Relaxed structures from a DFT study of these cases:
- the reaction Cd(CO)* + CO(g) → Cd(CO)2* at a top Cd atom (originally bonded to 7 F) on CdF2(111)
- the reaction Cd(CO)2* + 2 F* → Cd vacancy + CdF2(CO)2(g) at a top Cd atom (originally bonded to 7 F) on CdF2(111)
- the reaction Cd* + 2 F* → Cd vacancy + CdF2(g) at a top Cd atom (originally bonded to 7 F) on CdF2(111)
- the reaction Cd* + 2 F* + 2 CO(g) → Cd vacancy + CdF2(CO)2(g) at a top Cd atom (originally bonded to 7 F) on CdF2(111)
- the etch reaction CdF2(s) + 2 CO(g) → CdF2(CO)2(g) of bulk CdF2 (Fm-3m)
- a top Cd atom (originally bonded to 7 F) carrying 1 CO on CdF2(111)
- a top Cd atom (originally bonded to 7 F) carrying 2 CO on CdF2(111)

They can include metastable forms and reference structures, such as a clean host or a free molecule. Learned potentials proposed many of the starting structures, and made any amorphous part.

A slab (2 C, 36 Cd, 72 F and 2 O atoms), relaxed in r2SCAN+rVV10 with the first 24 atoms held:
112
Lattice="13.1402 0 0 6.5701 11.3798 0 0 0 27.5" pbc="T T F"
F 0 -0.001 6.001
F 6.57 0 6.001
F 3.285 1.897 6.001
F 9.856 1.896 6
F 6.569 3.794 6.001
F 13.14 3.795 6.001
F 3.284 5.689 6.001
F 9.854 5.689 6.001
F 6.571 7.588 6.001
F 13.14 7.586 6.001
F 9.855 9.484 6
F 16.425 9.484 6.001
Cd 2.191 0 6.79
Cd 8.761 0 6.79
Cd 5.476 1.897 6.79
Cd 12.045 1.897 6.79
Cd 2.19 3.793 6.79
Cd 8.761 3.793 6.791
Cd 5.476 5.689 6.791
Cd 12.046 5.69 6.79
Cd 8.76 7.586 6.79
Cd 15.331 7.586 6.79
Cd 5.476 9.483 6.79
Cd 12.046 9.483 6.789
F 1.09 1.881 7.546
F 4.379 3.797 7.525
F 14.228 9.501 7.545
F 4.383 0.005 7.573
F 10.949 0 7.561
F 7.679 1.898 7.575
F 10.922 3.796 7.588
F 7.683 5.69 7.555
F 14.232 5.68 7.592
F 4.385 7.568 7.581
F 10.95 7.587 7.573
F 7.678 9.492 7.573
F 2.212 0.019 9.133
F 5.496 1.919 9.098
F 12.05 1.908 9.107
F 2.188 3.726 9.097
F 5.561 5.669 9.106
F 12.031 5.685 9.133
F 8.741 7.567 9.13
F 15.316 7.638 9.093
F 5.478 9.453 9.106
F 12.057 9.49 9.118
F 15.327 11.374 9.133
F 8.662 3.825 9.176
Cd 4.37 3.799 9.783
Cd 10.95 0.004 9.859
Cd 1.1 1.883 9.873
Cd 7.651 1.914 9.908
Cd 10.95 3.811 9.9
Cd 14.258 5.696 9.934
Cd 4.393 7.576 9.947
Cd 10.955 7.577 9.892
Cd 7.667 9.467 9.89
Cd 14.244 9.479 9.879
Cd 10.954 11.376 9.897
Cd 7.636 5.702 9.98
F 3.317 5.702 10.424
F 9.842 1.95 10.624
F 9.863 9.453 10.645
F 6.559 11.348 10.627
F 6.563 0.023 10.678
F 3.382 1.91 10.742
F 13.169 3.788 10.675
F 9.804 5.691 10.721
F 13.157 7.58 10.666
F 16.47 9.463 10.688
F 6.56 7.595 10.753
F 6.383 3.782 10.866
F 10.913 0.096 12.131
F 1.104 1.82 12.14
F 7.724 1.885 12.231
F 10.994 3.825 12.206
O 3.755 3.987 12.249
F 11.015 7.563 12.201
F 7.721 9.515 12.208
F 14.265 9.47 12.185
F 10.932 11.276 12.225
F 14.232 5.676 12.272
F 7.595 5.714 12.381
F 4.424 7.571 12.411
C 3.388 4.822 12.924
Cd 13.136 0.047 12.967
Cd 9.914 1.917 12.982
Cd 13.167 3.797 13.023
Cd 9.901 5.702 13.035
Cd 13.203 7.558 13.004
Cd 9.913 9.423 13
Cd 16.441 9.581 12.979
Cd 13.155 11.34 12.978
Cd 3.182 1.673 13.097
Cd 6.758 3.697 13.135
Cd 6.676 7.756 13.12
F 5.385 1.869 13.596
F 18.566 9.735 13.727
F 8.745 0.031 13.788
F 12.063 1.919 13.778
F 8.904 3.771 13.844
F 8.893 7.602 13.816
F 12.116 9.454 13.795
F 12.058 5.701 13.851
F 8.735 11.257 13.875
F 1.969 3.318 14.086
F 15.309 7.889 14.097
F 5.371 4.766 14.313
Cd 3.885 6.51 14.42
F 5.701 7.39 15.006
C 15.952 5.233 16.197
O 15.562 4.543 16.987

A slab (2 C, 36 Cd, 72 F and 2 O atoms), relaxed in r2SCAN+rVV10 with the first 24 atoms held:
112
Lattice="13.1402 0 0 6.5701 11.3798 0 0 0 27.5" pbc="T T F"
F 0 -0.001 6.001
F 6.57 0 6.001
F 3.285 1.897 6.001
F 9.856 1.896 6
F 6.569 3.794 6.001
F 13.14 3.795 6.001
F 3.284 5.689 6.001
F 9.854 5.689 6.001
F 6.571 7.588 6.001
F 13.14 7.586 6.001
F 9.855 9.484 6
F 16.425 9.484 6.001
Cd 2.191 0 6.79
Cd 8.761 0 6.79
Cd 5.476 1.897 6.79
Cd 12.045 1.897 6.79
Cd 2.19 3.793 6.79
Cd 8.761 3.793 6.791
Cd 5.476 5.689 6.791
Cd 12.046 5.69 6.79
Cd 8.76 7.586 6.79
Cd 15.331 7.586 6.79
Cd 5.476 9.483 6.79
Cd 12.046 9.483 6.789
F 1.09 1.882 7.546
F 4.379 3.797 7.524
F 14.228 9.501 7.545
F 4.383 0.006 7.573
F 10.948 0 7.561
F 7.679 1.898 7.575
F 10.923 3.796 7.588
F 7.683 5.69 7.555
F 14.233 5.68 7.592
F 4.385 7.569 7.581
F 10.949 7.587 7.573
F 7.678 9.493 7.573
F 2.212 0.019 9.133
F 5.495 1.919 9.098
F 12.049 1.907 9.107
F 2.188 3.725 9.097
F 5.56 5.669 9.106
F 12.032 5.686 9.133
F 8.739 7.567 9.13
F 15.316 7.638 9.094
F 5.478 9.454 9.106
F 12.056 9.49 9.118
F 15.328 11.374 9.133
F 8.663 3.825 9.175
Cd 4.37 3.799 9.782
Cd 10.95 0.004 9.859
Cd 1.1 1.882 9.873
Cd 7.651 1.914 9.907
Cd 10.95 3.811 9.9
Cd 14.258 5.696 9.934
Cd 4.393 7.576 9.948
Cd 10.954 7.577 9.892
Cd 7.666 9.467 9.891
Cd 14.244 9.48 9.878
Cd 10.954 11.376 9.897
Cd 7.636 5.702 9.98
F 3.316 5.702 10.425
F 9.842 1.951 10.625
F 9.863 9.453 10.645
F 6.559 11.347 10.628
F 6.562 0.024 10.676
F 3.383 1.91 10.742
F 13.169 3.788 10.674
F 9.805 5.692 10.719
F 13.156 7.58 10.666
F 16.47 9.462 10.689
F 6.558 7.595 10.755
F 6.385 3.783 10.865
F 10.914 0.096 12.131
F 1.104 1.819 12.139
F 7.724 1.884 12.23
F 10.995 3.827 12.206
O 3.761 3.985 12.247
F 11.014 7.562 12.202
F 7.72 9.513 12.209
F 14.263 9.473 12.182
F 10.932 11.277 12.225
F 14.232 5.678 12.272
F 7.597 5.715 12.38
F 4.422 7.569 12.415
C 3.395 4.823 12.919
Cd 13.136 0.047 12.967
Cd 9.914 1.916 12.982
Cd 13.167 3.797 13.02
Cd 9.901 5.703 13.036
Cd 13.203 7.56 13.003
Cd 9.911 9.423 13
Cd 16.441 9.581 12.98
Cd 13.154 11.341 12.977
Cd 3.182 1.674 13.097
Cd 6.759 3.697 13.135
Cd 6.673 7.754 13.124
F 5.386 1.869 13.593
F 18.565 9.735 13.728
F 8.745 0.029 13.787
F 12.064 1.919 13.779
F 8.905 3.77 13.843
F 8.891 7.602 13.818
F 12.116 9.455 13.794
F 12.061 5.702 13.853
F 8.734 11.257 13.875
F 1.967 3.321 14.082
F 15.303 7.892 14.094
F 5.372 4.774 14.306
Cd 3.883 6.506 14.424
F 5.693 7.393 15.009
C 15.689 5.36 16.12
O 15.066 4.804 16.865

A slab (2 C, 36 Cd, 72 F and 2 O atoms), relaxed in r2SCAN+rVV10 with the first 24 atoms held:
112
Lattice="13.1402 0 0 6.5701 11.3798 0 0 0 27.5" pbc="T T F"
F 0 -0.001 6.001
F 6.57 0 6.001
F 3.285 1.897 6.001
F 9.856 1.896 6
F 6.569 3.794 6.001
F 13.14 3.795 6.001
F 3.284 5.689 6.001
F 9.854 5.689 6.001
F 6.571 7.588 6.001
F 13.14 7.586 6.001
F 9.855 9.484 6
F 16.425 9.484 6.001
Cd 2.191 0 6.79
Cd 8.761 0 6.79
Cd 5.476 1.897 6.79
Cd 12.045 1.897 6.79
Cd 2.19 3.793 6.79
Cd 8.761 3.793 6.791
Cd 5.476 5.689 6.791
Cd 12.046 5.69 6.79
Cd 8.76 7.586 6.79
Cd 15.331 7.586 6.79
Cd 5.476 9.483 6.79
Cd 12.046 9.483 6.789
F 4.378 0.004 7.567
F 10.949 0 7.567
F 1.09 1.888 7.57
F 7.67 1.893 7.569
F 4.382 3.792 7.579
F 10.955 3.793 7.567
F 7.681 5.689 7.557
F 14.234 5.692 7.579
F 4.377 7.579 7.564
F 10.945 7.588 7.569
F 7.666 9.482 7.568
F 14.228 9.496 7.557
F 2.187 0.002 9.122
F 5.486 1.898 9.118
F 12.049 1.895 9.122
F 2.179 3.774 9.106
F 8.775 3.79 9.113
F 5.527 5.681 9.105
F 12.042 5.699 9.119
F 8.75 7.582 9.125
F 15.297 7.626 9.106
F 5.464 9.464 9.106
F 12.036 9.494 9.112
F 15.333 11.369 9.125
Cd 10.952 0 9.883
Cd 1.094 1.894 9.918
Cd 7.668 1.891 9.892
Cd 4.41 3.783 9.905
Cd 10.943 3.79 9.897
Cd 7.678 5.685 9.894
Cd 14.213 5.711 9.906
Cd 4.388 7.599 9.886
Cd 10.944 7.586 9.891
Cd 7.665 9.484 9.883
Cd 14.226 9.492 9.894
Cd 10.951 11.371 9.896
F 3.331 5.767 10.512
F 6.544 11.334 10.646
F 6.569 0.001 10.69
F 3.332 1.84 10.707
F 9.846 1.886 10.675
F 6.611 3.793 10.665
F 13.069 3.804 10.709
F 9.857 5.688 10.69
F 6.559 7.587 10.7
F 13.119 7.622 10.664
F 9.851 9.47 10.674
F 16.432 9.473 10.7
O 2.233 3.866 11.699
F 10.95 0.011 12.217
F 1.019 1.76 12.221
F 7.671 1.875 12.238
F 10.899 3.765 12.25
F 7.679 5.681 12.246
F 10.928 7.581 12.237
F 7.676 9.488 12.217
F 14.22 9.49 12.247
F 10.952 11.321 12.247
F 13.956 5.811 12.348
F 4.403 7.626 12.334
F 4.625 3.608 12.35
C 2.674 4.628 12.411
Cd 9.84 1.883 13.015
Cd 6.669 3.753 13.042
Cd 9.847 5.678 13.034
Cd 6.651 7.629 13.004
Cd 13.055 7.651 13.041
Cd 9.851 9.463 13.016
Cd 16.422 9.574 13.005
Cd 6.554 11.351 13.023
Cd 13.134 11.366 13.034
Cd 3.283 1.763 13.102
Cd 13.027 3.724 13.103
Cd 3.547 6.144 13.731
F 8.76 0.017 13.832
F 8.776 7.595 13.832
F 5.49 9.507 13.836
F 5.492 1.742 13.936
F 11.972 1.854 13.858
F 8.749 3.771 13.861
F 11.906 5.63 13.934
F 12.03 9.463 13.861
F 8.762 11.293 13.858
F 5.687 5.809 14.036
F 15.328 7.831 14.037
F 15.041 3.295 14.201
C 2.961 5.127 15.848
O 2.685 4.646 16.821

A slab (2 C, 36 Cd, 72 F and 2 O atoms), relaxed in r2SCAN+rVV10 with the first 24 atoms held:
112
Lattice="13.1402 0 0 6.5701 11.3798 0 0 0 27.5" pbc="T T F"
F 0 -0.001 6.001
F 6.57 0 6.001
F 3.285 1.897 6.001
F 9.856 1.896 6
F 6.569 3.794 6.001
F 13.14 3.795 6.001
F 3.284 5.689 6.001
F 9.854 5.689 6.001
F 6.571 7.588 6.001
F 13.14 7.586 6.001
F 9.855 9.484 6
F 16.425 9.484 6.001
Cd 2.191 0 6.79
Cd 8.761 0 6.79
Cd 5.476 1.897 6.79
Cd 12.045 1.897 6.79
Cd 2.19 3.793 6.79
Cd 8.761 3.793 6.791
Cd 5.476 5.689 6.791
Cd 12.046 5.69 6.79
Cd 8.76 7.586 6.79
Cd 15.331 7.586 6.79
Cd 5.476 9.483 6.79
Cd 12.046 9.483 6.789
F 14.238 5.677 7.519
F 14.215 9.502 7.548
F 17.511 11.363 7.548
F 1.091 1.883 7.585
F 7.656 1.896 7.581
F 4.399 3.801 7.572
F 10.949 3.794 7.578
F 7.676 5.695 7.566
F 4.384 7.579 7.566
F 10.934 7.617 7.555
F 7.682 9.493 7.584
F 10.962 11.362 7.596
F 12.014 1.841 9.102
F 5.424 1.914 9.145
F 2.243 3.757 9.09
F 8.748 3.807 9.128
F 5.522 5.689 9.126
F 12.015 5.788 9.07
F 8.785 7.574 9.146
F 15.292 7.628 9.061
F 5.479 9.468 9.108
F 15.325 11.351 9.119
F 2.223 0.03 9.167
F 12.07 9.416 9.18
Cd 14.231 5.678 9.76
Cd 4.37 0.009 9.925
Cd 7.639 1.891 9.884
Cd 10.926 3.774 9.902
Cd 7.688 5.69 9.912
Cd 4.409 7.59 9.888
Cd 7.693 9.487 9.889
Cd 14.241 9.475 9.883
Cd 17.519 11.367 9.871
Cd 14.193 1.923 9.951
Cd 4.375 3.831 9.954
Cd 10.974 7.558 9.958
F 13.071 3.864 10.398
F 16.413 5.793 10.52
F 9.8 1.869 10.653
F 6.549 3.79 10.694
F 6.596 7.598 10.686
F 9.901 9.432 10.72
F 16.443 9.438 10.69
F 6.577 11.34 10.652
F 13.111 11.377 10.655
F 3.266 1.946 10.828
F 9.888 5.671 10.756
F 13.279 7.463 10.795
O 15.025 4.092 11.795
F 10.954 0.008 12.174
F 7.627 1.866 12.2
F 11.016 3.639 12.205
F 7.694 5.676 12.239
F 7.709 9.498 12.21
F 14.254 9.57 12.2
F 10.934 11.364 12.247
F 13.978 1.875 12.284
F 4.484 7.597 12.308
F 4.474 3.922 12.446
F 11.059 7.501 12.366
C 15.411 4.856 12.533
Cd 6.55 0.051 13.009
Cd 9.817 1.867 13.006
Cd 6.599 3.769 13.025
Cd 6.709 7.637 13.001
Cd 9.888 9.461 13.031
Cd 16.475 9.581 12.995
Cd 6.556 11.343 13.024
Cd 3.223 1.845 13.117
Cd 9.853 5.586 13.097
Cd 13.205 7.799 13.065
F 13.535 5.695 13.203
Cd 12.867 3.576 13.594
Cd 3.688 6.072 13.681
F 8.749 0.014 13.813
F 5.441 1.867 13.843
F 8.681 3.691 13.795
F 8.82 7.61 13.81
F 5.507 9.499 13.822
F 8.755 11.323 13.818
F 15.417 7.832 13.946
F 12.074 9.557 13.861
F 11.862 1.646 14.048
F 5.798 5.848 14.105
F 1.925 3.228 14.313
F 11.337 4.908 14.497
C 3.115 5.167 15.866
O 2.843 4.723 16.857

A slab (2 C, 36 Cd, 72 F and 2 O atoms), relaxed in r2SCAN+rVV10 with the first 24 atoms held:
112
Lattice="13.1402 0 0 6.5701 11.3798 0 0 0 27.5" pbc="T T F"
F 0 -0.001 6.001
F 6.57 0 6.001
F 3.285 1.897 6.001
F 9.856 1.896 6
F 6.569 3.794 6.001
F 13.14 3.795 6.001
F 3.284 5.689 6.001
F 9.854 5.689 6.001
F 6.571 7.588 6.001
F 13.14 7.586 6.001
F 9.855 9.484 6
F 16.425 9.484 6.001
Cd 2.191 0 6.79
Cd 8.761 0 6.79
Cd 5.476 1.897 6.79
Cd 12.045 1.897 6.79
Cd 2.19 3.793 6.79
Cd 8.761 3.793 6.791
Cd 5.476 5.689 6.791
Cd 12.046 5.69 6.79
Cd 8.76 7.586 6.79
Cd 15.331 7.586 6.79
Cd 5.476 9.483 6.79
Cd 12.046 9.483 6.789
F 10.952 0.004 7.565
F 1.096 1.896 7.563
F 7.668 1.898 7.566
F 4.38 3.794 7.57
F 10.948 3.793 7.565
F 7.662 5.689 7.565
F 14.237 5.692 7.569
F 4.378 7.582 7.566
F 10.952 7.588 7.566
F 7.666 9.486 7.567
F 14.233 9.48 7.568
F 10.952 11.376 7.566
F 2.195 0.005 9.118
F 5.473 1.9 9.113
F 12.051 1.906 9.117
F 8.757 3.798 9.12
F 15.327 3.803 9.115
F 5.468 5.69 9.121
F 12.054 5.692 9.113
F 8.769 7.585 9.11
F 15.329 7.585 9.124
F 12.052 9.475 9.124
F 18.603 9.473 9.109
F 15.327 11.367 9.112
Cd 4.379 0.006 9.885
Cd 7.662 1.896 9.885
Cd 14.232 1.898 9.883
Cd 4.374 3.804 9.904
Cd 10.953 3.793 9.885
Cd 7.671 5.691 9.884
Cd 14.24 5.692 9.912
Cd 4.381 7.582 9.897
Cd 10.961 7.587 9.9
Cd 7.668 9.481 9.883
Cd 14.231 9.478 9.905
Cd 17.516 11.374 9.883
F 9.847 1.879 10.648
F 6.556 11.358 10.645
F 6.568 0.005 10.664
F 3.283 1.928 10.663
F 6.554 3.795 10.67
F 13.151 3.815 10.68
F 9.882 5.701 10.664
F 16.413 5.693 10.697
F 6.584 7.588 10.655
F 13.151 7.568 10.699
F 9.861 9.476 10.666
F 16.417 9.473 10.681
F 4.352 0.038 12.183
F 7.663 1.905 12.206
F 14.203 1.855 12.175
F 10.933 3.751 12.185
F 7.707 5.685 12.183
F 4.422 7.565 12.219
F 7.674 9.485 12.208
F 14.194 9.49 12.234
F 17.516 11.375 12.209
F 4.364 3.831 12.266
F 14.254 5.699 12.299
F 10.983 7.602 12.253
Cd 6.551 0.03 12.99
Cd 3.262 1.891 12.985
Cd 9.849 1.889 12.988
Cd 6.587 3.796 12.989
Cd 13.121 3.755 12.993
Cd 3.303 5.718 13.032
Cd 9.86 5.675 12.986
Cd 6.606 7.589 12.984
Cd 13.143 7.587 13.026
Cd 9.85 9.504 12.991
Cd 16.436 9.503 12.988
Cd 6.563 11.368 12.986
F 2.176 -0.001 13.79
F 8.753 0.015 13.781
F 5.473 1.911 13.782
F 12.03 1.871 13.791
F 15.249 3.655 13.816
F 8.764 3.784 13.789
F 11.983 5.583 13.793
F 5.623 5.696 13.818
F 8.776 7.589 13.781
F 15.41 7.686 13.808
F 5.49 9.485 13.782
F 11.97 9.621 13.825
C 3.447 5.437 15.454
C 13.074 7.733 15.454
O 3.625 5.195 16.535
O 13.062 7.914 16.562

A molecule (2 C, 1 Cd, 2 F and 2 O atoms), relaxed in r2SCAN+rVV10:
7
pbc="F F F"
Cd -0.762 0.013 -0.758
F 0.343 0.942 -2.084
F -2.101 -0.912 0.333
C 0.461 -2.011 0.424
O 0.484 -2.932 1.065
C 0.458 1.996 0.494
O 1.117 2.903 0.526
